First-principles data

When trisilicon tetranitride (110) in I-42m is calculated with r2SCAN meta-GGA, the ionization potential is 7.52 eV.
We ran r2SCAN meta-GGA on BeScCF (10-10) in P6_3mc and found that its ionization potential is 4.30 eV.
When AuSrAs (11-24) in P6_3/mmc is calculated with r2SCAN meta-GGA, the ionization potential is 3.62 eV.
When the (110) surface of KCuNiF6 in F-43m is calculated with r2SCAN+U, the ionization potential is 8.25 eV.
When TiSc6Sr7O18 (11-20) in R-3 is calculated with r2SCAN meta-GGA, the ionization potential is 5.41 eV.
When cristobalite-type phosphoryl nitride (010) in I2_12_12_1 is calculated with r2SCAN meta-GGA, the ionization potential is 8.71 eV.
We ran r2SCAN meta-GGA on Ba2GeS4 (001) in Pnma and found that its ionization potential is 4.75 eV.
When WOsBiO7 (001) in P2_1 is calculated with r2SCAN meta-GGA, the ionization potential is 6.78 eV.
When K2GeH6 (211) in Fm-3m is calculated with r2SCAN meta-GGA, the ionization potential is 4.22 eV.
When arsenic(III) selenide (100) in C2/m is calculated with r2SCAN+rVV10, the ionization potential is 5.29 eV.
When Al2InBeSiN5 (101) in P2_1 is calculated with r2SCAN meta-GGA, the ionization potential is 5.30 eV.
In experiments on GaSe (phase not stated), the ionisation energy is 5.4 eV. When gallium(II) selenide (110) in Pnnm is calculated with r2SCAN+rVV10, the ionization potential is 6.10 eV.